Computed values

ωB97M-V/SMD//B3LYP-D4 run on the aqueous cleavage of the Si-Si bond of SiH(OSiH3)2-SiH3 (a cluster model of silicon's native oxide) by acid hydrolysis with H3O⁺, 3 further explicit waters, etchant at 1 mol/L, direct path with no adduct (remark: this method missed its lab check; probably too high, as the hydronium must stay beside the bond) finished: complexation free energy at 25 °C (reactant complex minus separated reactants) = 44.5 kJ mol⁻¹, activation free energy with respect to the isolated reactants at 25 °C (Si–Si scission with Si–O formation and 2 H transfers) = 158.8 kJ mol⁻¹, ΔG of the product complex vs. separated reactants (25 °C) = -75.9 kJ mol⁻¹
PBEsol on HSE06 geometries run on alpha-alumina (#167), complex formed by a Zn atom occupying an Al lattice site and a Zn atom occupying an Al lattice site, charge 0, spin 1, about Ci symmetry, nucleus: O with 3 Al at 1.83 to 1.94 Å and 1 Zn at 1.91 Å, 3.01 Å from the atom with the most spin, mean of 2 alike (remark: HSE06, which gave the structure, may spread the hole too far) finished: isotropic hyperfine interaction with the oxygen-17 nucleus = -3.75 MHz, anisotropic part b of the ¹⁷O hyperfine interaction (A∥ = a_iso + 2b) = -5.63 MHz, eQV_zz/h at the ¹⁷O nucleus = 2.55 MHz, integrated spin magnetization in the atom's Voronoi volume = 0.067 electrons
r2SCAN+rVV10//rev-vdW-DF2 run on the reaction SiCl2SiCl3* → SiCl3* + SiCl2* on Si/Ti-terminated Ti5Si3(0001) (remark: the same calculation in rev-vdW-DF2 missed its lab check; run without spin, with rev-vdW-DF2's change with spin added; the program warned about an electronic state) finished: Ea from the adsorbed reactant = 0.41 eV
PBEsol ΔSCF on r2SCAN+rVV10 geometries run on (101) face of alpha-cristobalite SiO2 carrying 4.9 hydroxyls per square nanometre as single silanols, C atom (in C2H6O2Sb; bonded to 3 H and C) of the adsorbed product of the step O-Sb(OEt)2* + H2O → O-Sb(OH)(OEt)* + EtOH (earlier: Sb(OEt)3 binds at O-H and loses OEt as EtOH), surface coverage 0.61 nm⁻² (remark: not checked against measurements; the product may have lower forms; less sure, as electrons probably drifted into a level that the hole pulls down) finished: core-level C 1s binding-energy shift (relative to C bonded to 3 H and C in gaseous Sb(OEt)3) = 0.13 eV
r²SCAN run on In at a Σ = 7 (321)[-111] symmetric tilt boundary in BCC Mo, most stable solute configuration, Γ = 1/0.93 atoms/nm² finished: minimum In-Mo distance from the solute = 2.79 Å, atoms-in-molecules (AIM) charge of the In solute atom = -0.01 e, Voronoi volume of the In solute = 19.6 Å³
DD-RSH-CAM run on wurtzite BeO (P63mc), W on Be's site (remark: spin-orbit coupling matters here, and is left out; less sure for a partly filled d or f shell; the host's gap may be too wide) finished: ε(2-/3-) − Ev = 9.80 eV, Ec − ε(2-/3-) = 1.86 eV, ε(3-/4-) − Ev = 10.14 eV, Ec − ε(3-/4-) = 1.52 eV
ωB97X-D3(BJ) run on product complex of the vapor-phase ligand redistribution ReCl5 + BH3 → ReHCl4 + BH2Cl, S = 1 finished: distance between the B and Cl atoms that become bonded in the reaction = 1.77 Å, bond order (Mayer) of the B–Cl bond formed on going from reactants to products = 1.25
DD-RSH-CAM run on Al8SbAs7 (#216), Si atom occupying an As lattice site, atomically ordered alloy, substitution at the 4b Wyckoff site, 4 neighbouring Al atoms, average site–Al distance 2.48 Å (remark: this method missed its lab check) finished: highest stable charge state = 0.00 e, lowest thermodynamically stable charge state = -1 e
r²SCAN run on Zn2SnO4 (P4122) with F on 6.25% of the O sites (3.1×10²¹ cm⁻³), periodic array of neutral dopants, site beside 3 Zn and 1 Sn, at the undoped r2SCAN lattice, site symmetry 1, no spin-orbit coupling (remark: not checked against measurements; another form is close in energy, and other methods may prefer it) finished: number of free electrons per dopant atom = 1
LC-ωPBE run on Si• with Ge, O and Si back bonds near the interface of HfO2/SiO2 on Si0.5Ge0.5(001) coherently strained to Si, 0.4 Å into the Si0.5Ge0.5 from interface 4, the lower (001) face of Si0.5Ge0.5 against SiO2, total charge 0, reaction: Si• + HF → Si-F + H (remark: one path at one site in one model; not checked against measurements) finished: reaction energy from isolated reactants to isolated products = -0.46 eV
r²SCAN run on amorphous ternary oxide containing indium and gallium in a mole ratio of 2 to 1, O vacancy holding two H (charge 0) (remark: not checked against measurements; a learned potential made the glass; with the core hole its sign may differ; some sites aren't minima in HSE06; some sites include a lasting rearrangement of the glass) finished: average over 8 defect sites of the mean initial-state O 1s core-level binding-energy shift of O atoms within 4 Å of the defect, relative to the same atoms without the defect = 0.00 eV, initial-state chemical shift of the O 1s binding energy (average for neighbouring O atoms up to 4 Å from the defect, relative to their own defect-free values, lower end of the range over 8 sites) = -0.11 eV, initial-state O 1s BE shift (avg. over O within 4 Å of the defect vs. same atoms without it, max. of 8 sites) = 0.19 eV, scatter (1σ) of the initial-state O 1s binding-energy shift among 8 sites, each averaged over the O within 4 Å of the defect, relative to the same atoms without it = 0.09 eV
r²SCAN run on amorphous ternary oxide containing gallium and zinc in a mole ratio of 2 to 1, O atom (bonded to 3 Ga; 3.30 Å from the defect) at an O vacancy (charge +2; the missing O was bonded to 2 Ga and 2 Zn; nearest metals Ga at 2.1 Å, Ga at 2.3 Å, Zn at 2.4 Å, Zn at 2.7 Å and Ga at 3.6 Å) (remark: not checked against measurements; a learned potential made the glass; without the cell's charged background, about 0.2 eV higher per unit of positive charge; with the core hole its sign may differ) finished: initial-state O 1s core-level binding energy shift relative to the O average in the defect-free film = 0.12 eV, O 1s binding energy shift without final-state effects, relative to the same atom in the absence of the defect = -0.95 eV
r²SCAN run on amorphous ternary oxide containing indium and zinc in a mole ratio of 2 to 1, In atom (bonded to 6 O; 2.68 Å from the defect) at interstitial H (charge +1; as a hydroxyl; nearest metals In at 2.6 Å, In at 2.7 Å, In at 3.0 Å, In at 3.1 Å and In at 3.1 Å) (remark: not checked against measurements; a learned potential made the glass; includes a lasting rearrangement of the glass; without the cell's charged background, about 0.2 eV higher per unit of positive charge; with the core hole its sign may differ) finished: initial-state In 1s core-level binding energy shift relative to the In average in the defect-free film = -0.13 eV, In 1s binding energy shift without final-state effects, relative to the same atom in the absence of the defect = 0.14 eV
r2SCAN-D4/SMD//B3LYP-D4 run on aqueous cleavage of the Si-O bond of Si(OH)2-O in the ring Si(OH)2O(SiH2O)4 (a cluster model of SiO2) by HF with H3PO4, explicit solvation by 3 extra waters, 1 molar etchant in preassociated form, associative channel (remark: this method missed its lab check) finished: ΔG‡(25 °C, largest rise from reactants or any earlier minimum) = 36.5 kJ mol⁻¹, common logarithm of the transition-state theory (TST) rate per bond per second with 1 molar pre-associated etchant at 25 °C = 6.4
r2SCAN+rVV10 on rescaled rev-vdW-DF2 geometries run on Co/Si-terminated (110) face of CoSi2 with one tantalum atom substituted at a top-layer cobalt site (remark: the same calculation in rev-vdW-DF2 missed its lab check on pure metals) finished: substitution energy of Ta for Co relative to solid Ta and ferromagnetic bulk Co = 1.21 eV
r2SCAN+rVV10//rev-vdW-DF2 run on BH3* → BH2* + H* on acac-precovered Rh(211) (1.7 acac/nm²), 1.78 nm² cell, acac: acetylacetonate (remark: the same calculation in rev-vdW-DF2 missed its lab check on clean surfaces' barriers; the slab's lower magnetic state isn't used) finished: Ea from the adsorbed reactant = 0.05 eV
r²SCAN run on rhodium silicide (RhSi) (#62), unsupported Ø 0.61 nm nanowire with [100] axial orientation, made, longitudinal transport at 300 K, one 12-atom Rh6Si6 unit per period, from projections onto atom-centered spheres (remark: magnetic here, unlike the bulk, perhaps spuriously; functionals differ widely on its moments; another spin state competes) finished: ballistic conductance projected onto the under-coordinated atoms, normalised to the total = 99.0 %
HISS run on beta-gallium oxide, complex formed by a Ga-site vacancy and a S atom occupying an O lattice site, CN(Ga site) = 4 O at 1.84 Å on average, CN(O site) = 3 Ga at 1.87 Å on average, total moment 1 μ_B in the +2 charge state and 0 μ_B in the +1 charge state, using the metastable structure of the +1 charge state (remark: it has rearranged away from the named sites; one charge is never the lowest (negative U); the same atoms are lower as another defect; such barriers missed their lab check, and real ones can be far lower) finished: classical e⁻ capture barrier (CCD curve crossing, q_initial = +2) = 0.00 eV, Marcus electron-capture barrier, q = +2 = 0.00 eV
HISS run on boron nitride (BN) (#216), Si atom occupying a B lattice site, net spin moment: 1 μB for charge 0, 0 μB for charge -1 (remark: one charge is never the lowest (negative U); from an extrapolated curve; such barriers missed their lab check, and real ones can be far lower) finished: classical e⁻ capture barrier (CCD curve crossing, q_initial = 0) = 0.49 eV, Marcus electron-capture barrier, q = 0 = 0.39 eV, hole capture barrier from Marcus theory (initial charge state -1) = 1.01 eV
HISS run on 4H-silicon carbide, complex formed by an O interstitial defect and a Si antisite on the C site, at the k site of C, total magnetic moment 1 μ_B for q = +3 and 0 μ_B for q = +2 (remark: one charge is never the lowest (negative U); such values missed their lab check) finished: ΔE_rel at q = +3, initial geometry q = +2 = 0.55 eV, Huang–Rhys factor in charge state +3, starting from the geometry of charge state +2 = 11, accepting-mode phonon energy ħΩ for charge state +3, along the +3/+2 configuration coordinate = 46 meV, ΔE_rel at q = +2, initial geometry q = +3 = 0.60 eV, Huang–Rhys factor in charge state +2, starting from the geometry of charge state +3 = 12, accepting-mode phonon energy ħΩ for charge state +2, along the +3/+2 configuration coordinate = 47 meV
r²SCAN run on intermetallic RuTi (#221), Ge atom occupying a Ti lattice site finished: Bader charge on Ge = -0.02 e, μ(Ge) = 0 μ_B, Ω_rel = -2.3 Å³, minimum Ge-Ru distance = 2.66 Å, minimum Ge-Ti distance = 3.03 Å
LDA on r2SCAN+rVV10 geometries run on shorted FeCAP made of (001)-oriented Pca21 ZrO2 and Ir(110) electrodes, 8 cation planes thick, fcc Ir strained to fit the film, abrupt single-domain model, polarization counted from cubic fluorite, polarized from bottom to top, with one O moved from the film's outermost layer into the electrode at the bottom interface, one per 80 Å², neutral cell (remark: the same calculation in r2SCAN+rVV10 missed its lab check) finished: O transfer energy from the film into the electrode = 4.37 eV
HSE run on monoclinic zirconia, complex formed by a Ta atom occupying a Zr lattice site and a Si atom occupying a Zr lattice site, charge 0, spin 1/2, about C1 symmetry, nucleus: Zr with 7 O at 2.04 to 2.28 Å, 3.47 Å from the atom with the most spin (remark: hardly checked against measurements for such a metal; this charge is never the stable one; the isotropic part is numerically unsure by about 3 MHz; the isotropic part lacks core polarization) finished: zirconium-91 principal hyperfine coupling (smallest in magnitude) = -6.02 MHz, intermediate-magnitude principal value of the ⁹¹Zr hyperfine tensor = -6.62 MHz, ⁹¹Zr hyperfine interaction tensor eigenvalue of greatest magnitude = -10.1 MHz
binary-encounter-Bethe (BEB) theory on Hartree-Fock orbitals with an ωB97M-V threshold run on gaseous SiF(SH), name: fluoro(sulfanyl)silicon (remark: this method missed its lab check) finished: maximum total electron ionization cross section σ_max = 7.73 Å²
HSE06 on r2SCAN+rVV10 geometries run on AlN, layered hexagonal, buckling suppressed by constraint, cation-site dopants Mg (8.33%) and Si (8.33%), in-plane cell vectors of the wurtzite phase's (0001) plane scaled by +2% biaxial strain, one special quasi-random Al40Mg4Si4N48 cell (remark: this method missed its lab check) finished: computed band gap (counting any defect levels) = 4.49 eV
rev-vdW-DF2 run on the reaction Ni(dmap)2* → Ni(CH3N(CH3)CH2C(CH3)O)(dmap)* + H* on Ni/Si-terminated NiSi(111) precovered with 1.3 dmap per nm², 1.54 nm² cell, dmap: 1-dimethylamino-2-propoxide (remark: this method missed its lab check on clean surfaces' barriers; the barrier may be far too high, as the path may not begin at the reactant's lowest pose) finished: Ea from the adsorbed reactant = 2.14 eV, ETS − E(gas-phase reactant) = -2.15 eV
r²SCAN run on amorphous In-Ga-Zn oxide (In:Ga:Zn = 2:1:3), O atom (bonded to 1 Ga and 3 Zn; 3.91 Å from the defect) at two interstitial H from a split H2 (charge 0; as one H on metal and a hydroxyl; the metals nearest to either H are Zn at 1.7 Å, Zn at 1.8 Å, Zn at 2.2 Å, In at 2.6 Å and In at 2.8 Å) (remark: not checked against measurements; a learned potential made the glass; with the core hole its sign may differ) finished: initial-state O 1s core-level binding energy shift relative to the O average in the defect-free film = -0.30 eV, O 1s binding energy shift without final-state effects, relative to the same atom in the absence of the defect = -0.03 eV
RPBE//r2SCAN+rVV10 run on bare monoclinic WO3(001), ligand transfer O* + Hacac → O-H* + acac*, which hands acac to a top W atom (originally bonded to 5 O), 1.08 nm² cell (remark: not checked against measurements) finished: reactant adsorption energy before reaction (negative means binding) = 0.13 eV
r²SCAN run on wurtzite GaN (P63mc), Mn on Ga's site next to Si on Ga's site, charge 0, Cs symmetry, local vibrational mode: the highest of 8, mainly a stretch of N-Si finished: mode frequency (harmonic) = 828 cm⁻¹, harmonic LVM frequency ω with ³⁰Si instead of ²⁸Si as the defect Si atom = 822 cm⁻¹, harmonic frequency ω with nitrogen-15 substituted for one nitrogen-14 atom at a distance of 1.74 Å from the defect's silicon = 809 cm⁻¹
PBEsol on HSE06 geometries run on InGaZnO4 (P2/m), W on Ga's site, Ga and Zn ordered in rows, charge +2, spin 1/2, about Cs symmetry, nucleus: O with 1 W at 1.86 Å and 2 Zn at 2.06 Å, 1.86 Å from the atom with the most spin (remark: sensitive to the k-mesh) finished: isotropic hyperfine interaction with the oxygen-17 nucleus = -5.67 MHz, anisotropic part b of the ¹⁷O hyperfine interaction (A∥ = a_iso + 2b) = -9.36 MHz, eQV_zz/h at the ¹⁷O nucleus = 3.99 MHz, integrated spin magnetization in the atom's Voronoi volume = 0.064 electrons
DLPNO-CCSD(T)/CBS//B3LYP-D4 plus ωB97M-V/SMD solvation run on NH2OH + SiH(SiH3)(OSiH3)2 → SiH(ONH2)(OSiH3)2 + SiH4 (in water), solutes in molecular (undissociated) form, 1 M in pure water, implicit solvation only (remark: checked against only a few measurements) finished: Gibbs free energy change for the reaction at 25 °C = -116.9 kJ mol⁻¹
r2SCAN on HSE06 geometries run on disilicon dinitride oxide (Si2N2O) (#36), complex formed by a P atom occupying a Si lattice site and a F atom occupying an O lattice site, charge -1, spin 1/2, about C1 symmetry, nucleus: O with 2 Si at 1.59 to 1.62 Å, 2.84 Å from the atom with the most spin (remark: this charge is never the stable one) finished: eQV_zz/h at the ¹⁷O nucleus = -5.16 MHz, integrated spin magnetization in the atom's Voronoi volume = 0.049 electrons